Computed values

Crystal	Symmetry	System	Functional	Mean outward shift of the defect site's first shell of neighbours [Å]	Largest shift of a host atom [Å]
CaRuN2	R3m	neutral vacant Ca site (Va_Ca), cell size N_atoms = 28	DFT (PBE)	-0.111	0.344
Ga6TeSe5	Cm	neutral Te on the Se site (Te_Se) (site 5 of 5), cell size N_atoms = 36	PBE+D3(BJ)	0.068	0.081